DFT results

The reaction O-H* + HfCl4 → O-HfCl3* + HCl at a full inhibitor layer of hexafluoroacetylacetone (enol) (bound by Hhfac + OH* → C5HO2F6* + H2O; 2.5 per nm²), less one molecule per cell, on OH-terminated amorphous HfO$_2$ (6.7 OH nm⁻²) (1.19 nm² surface unit cell) was studied in r2SCAN+rVV10 (remark: one patch of a glass that a learned potential made; the reference layer relaxed to a lower form), where its Bader charge of the reacting Hf atom at the transition state equals 2.51 e and its Bader charge of the reacting Cl atom at the transition state equals -0.36 e.